Computed values

HSE06 ΔSCF on r²SCAN+rVV10 geometries run on Si(100)-(2×1) with the dangling bond of every dimer atom saturated by one F, Ta atom (bonded to 5 Cl, and to F of the surface) of intact adsorbed TaCl5, adsorbate coverage of 0.85 per nm² (remark: not checked against measurements; less sure, as electrons probably drifted into a level that the hole pulls down; less sure for a transition metal in a compound) finished: ΔEB(Ta 4f7/2) relative to Ta bound to 5 Cl in TaCl5(g) = -0.99 eV
transition-state theory on RPBE//r²SCAN+rVV10 run on hydroxylated α-Al2O3(0001) slab bearing 15.3 bridge-bonded OH per nm², etch step *Al + *OH + HF(g) + H2O(g) → *Al-F + H2O(g) + H2O(g) (HF turning OH into H2O, with H2O as the proton's relay), lateral cell area of 1.37 nm² (remark: not checked against measurements; a lower path may exist; a surface atom is also pulled from its site) finished: lg(k/s⁻¹) at 25 °C, reactant already adsorbed = -19.2, lg(k/s⁻¹) at 250 °C, reactant already adsorbed = -5.8, lg(k/s⁻¹) at 600 °C, reactant already adsorbed = 1.3
PBEsol ΔSCF on r²SCAN+rVV10 geometries run on bare Cu(111), surface Cu atom (bonded to 9 Cu, and to O of the adsorbate; 0.1 Å above the adsorbate-free surface's top heavy atom; one of 3 alike) beside intact adsorbed HO2, coverage 1.14 per nm² (remark: at best metastable, as a reacted form is lower) finished: Cu 2p3/2 BE (vs. EF, one-point calibration to experiment) = 932.45 eV, Cu 2p3/2 CLS relative to the substrate component = -0.37 eV
PBE0-D3(BJ)/SMD//B3LYP-D4 run on the aqueous cleavage of the Si-O bond of Si(OSiH3)F2-OSiH3 (a cluster model of SiO2) by water, no further explicit waters, etchant at 1 mol/L, direct path with no adduct (remark: this method missed its lab check) finished: relative Gibbs energy of the pre-reactive complex (25 °C, separated reactants as zero) = 16.6 kJ/mol, free energy of the activated complex relative to the isolated reactants, new Si-O bond forming as an old Si-O bond breaks with H transfer, 25 °C = 123.1 kJ/mol, Gibbs free energy change from the separated reactants to the product complex at 25 °C = 25.3 kJ/mol
PBEsol ΔSCF on r²SCAN+rVV10 geometries run on bare NiSi (010) substrate (Pnma axes, b < a, c), C atom (bonded to O and Ni, and to Ni of the surface; one of 2 alike) of intact adsorbed Ni(CO)4, adsorbate coverage of 0.89 per nm² (remark: its lab check passed, but had no case like this; the thin slab distorts; the surface is metastable, as it has a lower form; partly dissociated, with a bond stretched by over 18%; at best metastable, as a reacted form is lower) finished: C 1s BE (vs. EF, one-point calibration to experiment) = 286.13 eV
r²SCAN ΔSCF on HSE06 geometries run on (100)-oriented orthorhombic Hf0.5Zr0.5O2 on amorphous SiO2, O atom (bonded to 2 Zr at 2.06 to 2.22 Å and 2 Hf at 2.11 to 2.38 Å; 2.7 Å from the defect's centre; 2.9 Å into the orthorhombic Hf0.5Zr0.5O2 from the interface) at an O vacancy (charge +2; 4.5 Å into the orthorhombic Hf0.5Zr0.5O2 from the interface) in a stack (remark: atoms' shifts narrowly missed their lab check; one small model of the interface; the alloy is an ordered stand-in) finished: O 1s chemical shift relative to the same atom in the absence of the defect = 0.56 eV
DD-r²SCAN run on α-quartz SiO2 in No. 154, C_Si-Ge_Si pair, overall spin moment 0 μB when the defect charge is 0, 1 μB when it is -1 (remark: one charge is never the lowest (negative U)) finished: mass-weighted displacement ΔQ between charge states 0 and -1 = 5.90 amu^½ Å, maximum atomic displacement between charge states 0 and -1 = 0.70 Å
r2SCAN meta-GGA run on wurtzite GaN in No. 186, B_Ga-P_N pair, charge 0, Cs symmetry, local vibrational mode: the 6th highest of 7, in a phonon gap finished: vibration angle of the defect's B atom with respect to the c-axis = 18 degrees